First-principles data

Al2MgBa2As4 (C2/m) was studied in PBEsol, where its bulk modulus B_0 equals 48 GPa.
LaRhBN (P4/nmm) was studied in MACE-MPA-0 (machine-learned potential), where its bulk modulus B_0 equals 148 GPa.